Simulation summary

Formula & Case & Method & Remark & Vacuum-level shift ΔE$_{vac}$ from the unmodified surface, with the slab-interior potential as reference [eV] \\
\hline
initially clean a-Al$_{2}$O$_{3}$ with substitutional S_O at an areal density of 0.9 nm⁻² & 1.11 nm² surface cell & HSE06//r²SCAN+rVV10 & one patch of a glass that a learned potential made & 0.21 \\
restructured amorphous SiO$_{2}$ surface bearing free OH groups following uptake of 2.8 HCl per nm² & 1.45 nm² surface cell & RPBE//r²SCAN+rVV10 & a rebuilt layer, which a real surface needn't reach; one patch of a glass that a learned potential made & 0.33 \\
diamond(111), with one H on each top C atom, after replacing 18.3 H per nm² by F & 0.88 nm² surface cell & r²SCAN+rVV10 & this method missed its lab check on level shifts & 4.69 \\
MgO(111) after fluorination, with 13.1 bridging F/nm², plus 1.1 HF/nm² adsorbed & 0.92 nm² surface cell & r²SCAN+rVV10 & - & 0.80 \\
rearranged bare monoclinic ZrO$_{2}$(001) after adsorption of 16.8 HF/nm² & 1.07 nm² surface cell & HSE06//r²SCAN+rVV10 & a rebuilt layer, which a real surface needn't reach & -0.07 \\
initially bare tetragonal SrTiO3(001), SrO-ended, after adsorbing 2.5 HCl per nm² & 1.21 nm² cell & HSE06//r²SCAN+rVV10 & - & 2.93 \\
HCl/Si(100) at a coverage of 5.1 HCl per nm², starting from the clean p(2×2) buckled-dimer surface & 1.18 nm² surface cell & rev-vdW-DF2//r²SCAN+rVV10 & a rebuilt layer, which a real surface needn't reach; r2SCAN+rVV10 missed its lab check on level shifts & 0.39 \\
rutile SnO$_{2}$(110), initially clean, with 3.1 adsorbed H per nm² & 1.29 nm² surface cell & rev-vdW-DF2//r²SCAN+rVV10 & a rebuilt layer, which a real surface needn't reach; electrons probably enter the slab's conduction band, so it's sensitive to the cell and method; sensitive to the slab's thickness & -1.75 \\
GaN(10-10) with one NH$_{2}$ on each top Ga and one H on each top N, after adsorption of 6.1 HCl per nm² & 0.99 nm² surface cell & RPBE//r²SCAN+rVV10 & - & 1.11 \\
initially bare anatase TiO2(001), after replacing 3.1 O per nm² by 2 Br each & 1.28 nm² cell & r²SCAN+rVV10 & a rebuilt layer, which a real surface needn't reach; the starting surface has a lower form & 1.19 \\
(2×1)-reconstructed Ge(100) carrying one H on every dimer atom and 4.7 adsorbed HCl/nm² & 1.28 nm² surface cell & HSE06//r²SCAN+rVV10 & a rebuilt layer, which a real surface needn't reach; r2SCAN+rVV10 missed its lab check on level shifts & 1.07 \\
initially bare rutile GeO$_{2}$(110) surface at HF coverage of 1.9 nm⁻² & 1.07 nm² surface cell & RPBE//r²SCAN+rVV10 & sensitive to the slab's thickness & -0.19 \\
hexagonal 4H-SiC(11-20), initially bare, with Cl adsorbed at 3.7 per nm² & 1.07 nm² surface cell & r²SCAN+rVV10 & this method missed its lab check on level shifts & 0.45 \\
initially bare amorphous InGaZnO4, after adsorbing 3.4 HF per nm² & 1.16 nm² cell & rev-vdW-DF2//r²SCAN+rVV10 & a rebuilt layer, which a real surface needn't reach; one patch of a glass that a learned potential made & -0.12 \\
fluorinated wurtzite-type ZnO(10-10) (restructured, F-bearing) after a surface HF uptake of 3.0 molecules/nm² & 1.34 nm² surface cell & r²SCAN+rVV10 & a rebuilt layer, which a real surface needn't reach & -0.58 \\
Si0.5Ge0.5(100)-(2×1), with one Cl on each dimer atom, after adsorbing 6.5 O per nm² & 1.23 nm² cell & rev-vdW-DF2//r²SCAN+rVV10 & a rebuilt layer, which a real surface needn't reach; one random arrangement of the alloy; r2SCAN+rVV10 missed its lab check on level shifts & -0.57 \\
HCl-exposed β-Si$_{3}$N$_{4}$(10-10) with 4.5 NH$_{2}$/nm² and 4.5 NH/nm², after 6.0 HCl/nm² had adsorbed & 1.32 nm² surface cell & HSE06//r²SCAN+rVV10 & - & 1.18 \\